Computed values

FeSb2O6 in P42/mnm by r2SCAN → density of electronic states g(E) within roughly 0.4 eV on either side of the Fermi level 0.147 states/eV per atom, near-EF spin polarization -81.98 %, highest spin magnetic moment among all atomic sites 3.667 Bohr magnetons
Mg2InGa in F222 by PBEsol (remark: doubtful) → density of electronic states g(E) within roughly 0.4 eV on either side of the Fermi level 0.399 states/eV per atom
fluorite-type PtSn2 in Fm-3m, Mn_Sn center, site fraction 1/16 by PBEsol → density of electronic states g(E) within roughly 0.4 eV on either side of the Fermi level 0.348 states/eV per atom, near-EF spin polarization -0.40 %, total spin moment per cell 4.261 Bohr magnetons, highest spin magnetic moment among all atomic sites 3.985 Bohr magnetons
WCrMn4 in F-43m by r2SCAN → density of electronic states g(E) within roughly 0.4 eV on either side of the Fermi level 1.281 states/eV per atom
Hf3Co2Ga4 in P3, Hf_Ga^0 center (12-fold site), 27 atoms per supercell by HISS → density of electronic states g(E) within roughly 0.4 eV on either side of the Fermi level 0.298 states/eV per atom
Hf6In2N in Fm-3m, V_Hf^0 center, 36 atoms per supercell by HSE06 → density of electronic states g(E) within roughly 0.4 eV on either side of the Fermi level 0.593 states/eV per atom
NbRu4CuAl4 in Amm2 by r²SCAN+SOC → density of electronic states g(E) within roughly 0.4 eV on either side of the Fermi level 0.311 states/eV per atom
AuCu4Mg3Zn in Fmm2 by PBEsol → density of electronic states g(E) within roughly 0.4 eV on either side of the Fermi level 0.293 states/eV per atom, energy of mixing ΔE_mix (reference states: AuCu4Zn4 and AuCu4Mg4, both in space group I4/mmm) -9.784 meV per atom
Hf3Zr3CN5 in Pmm2 by r²SCAN+rVV10 → density of electronic states g(E) within roughly 0.4 eV on either side of the Fermi level 0.262 states/eV per atom
Ti3Nb2W2N7 in P3m1 by HSE03 → density of electronic states g(E) within roughly 0.4 eV on either side of the Fermi level 0.295 states/eV per atom
MnFeNi14 in P4/mmm, Mn_Ni^0 center (site 2 of 5), 32 atoms per supercell by r2SCAN → density of electronic states g(E) within roughly 0.4 eV on either side of the Fermi level 0.838 states/eV per atom, near-EF spin polarization -63.99 %, total spin moment per cell 35.78 Bohr magnetons, highest spin magnetic moment among all atomic sites 3.597 Bohr magnetons
V3Ir5 in Amm2, Rh substituting for Ir (site 2 of 3), 1 in 20 by PBEsol → density of electronic states g(E) within roughly 0.4 eV on either side of the Fermi level 0.850 states/eV per atom
Ba2In4GeSn3 in P-4m2 by PBEsol → density of electronic states g(E) within roughly 0.4 eV on either side of the Fermi level 0.370 states/eV per atom
Pd5Sn7 in I4mm by PBEsol → density of electronic states g(E) within roughly 0.4 eV on either side of the Fermi level 0.384 states/eV per atom
NbSeI in F-43m by HSE06 (remark: doubtful: the run may have ended in a false, metastable or unconverged electronic or spin state) → density of electronic states g(E) within roughly 0.4 eV on either side of the Fermi level 0.661 states/eV per atom
MgY4Ga3 in P4/mmm, neutral Mg vacancy, 32-atom cell by LDA → density of electronic states g(E) within roughly 0.4 eV on either side of the Fermi level 0.625 states/eV per atom
CaMgLa4Se3S3 in P2/m by r2SCAN → density of electronic states g(E) within roughly 0.4 eV on either side of the Fermi level 0.368 states/eV per atom, energy of mixing ΔE_mix (reference states: CaMgLa4S6 and CaMgLa4Se6, both in space group P2/m) 23.39 meV per atom
SnGe in P-4m2, Sb_Sn center (site 1 of 2), site fraction 1/16 by r2SCAN → density of electronic states g(E) within roughly 0.4 eV on either side of the Fermi level 0.145 states/eV per atom
Mn4AlGe in Pmc21, Sn_Al center, site fraction 1/4 by rev-vdW-DF2 (remark: doubtful: the cells may differ in a second way, such as a distortion that only some of them made, so their differences needn't come from the stated change) → density of electronic states g(E) within roughly 0.4 eV on either side of the Fermi level 0.881 states/eV per atom, near-EF spin polarization -13.58 %, total spin moment per cell 46.13 Bohr magnetons, highest spin magnetic moment among all atomic sites 2.998 Bohr magnetons
SrAs in P-6m2, Pb_As center, 12.5% Pb-doped by PBEsol → density of electronic states g(E) within roughly 0.4 eV on either side of the Fermi level 0.351 states/eV per atom
TiMo3Te8 in P-6m2, neutral Ti interstitial, 36-atom cell by mBEEF → density of electronic states g(E) within roughly 0.4 eV on either side of the Fermi level 0.249 states/eV per atom
PuPt5 in F-43m, Au substituting for Pt (6-fold site), 1 in 20 by r2SCAN (remark: not the ground state) → density of electronic states g(E) within roughly 0.4 eV on either side of the Fermi level 0.993 states/eV per atom, near-EF spin polarization 32.37 %, highest spin magnetic moment among all atomic sites 4.574 Bohr magnetons
Sr2Zn3Al4Si in P-4m2, Si_i^0 center, 30 atoms per supercell by r2SCAN → density of electronic states g(E) within roughly 0.4 eV on either side of the Fermi level 0.298 states/eV per atom
Li3PdGa2Al3 in P-62m by r2SCAN → density of electronic states g(E) within roughly 0.4 eV on either side of the Fermi level 0.280 states/eV per atom